DFT results

SrSbAsO6 (P312) by WC (remark: doubtful) => hole effective mass mh* harmonically averaged over directions 4.692 m_0
C2H2N6O4 (P21/c), at 4 GPa by HSE06+D3(BJ) (remark: doubtful) => hole effective mass mh* harmonically averaged over directions 4.916 m_0